{"compound": "Hf4P2Se3OCl2", "system": "sheet", "method": "HSE06@PBE", "calculated smallest direct gap [eV]": 0.998}